Simulation summary

In the lab, Si2Te3 (P-31c) shows a band gap of 2.2 eV. Within DFT-HSE06, trigonal Si₂Te₃ [P-31m, #162] is found to have a calculated VBM–CBM gap of 2.10 eV.
cubic potassium lead chloride (K₂PbCl₆) [Fm-3m, #225] was studied in DD-r2SCANH with spin-orbit coupling, where its calculated VBM–CBM gap equals 4.03 eV.
Ba2CuTeO6 [C2/m] was studied in DFT-r2SCAN, where its calculated VBM–CBM gap equals 1.08 eV.
cubic cobalt beryllium boride (Co₄Be₃B) [Im-3m, #229] was studied in DFT-PBE, where its calculated VBM–CBM gap equals 0.00 eV.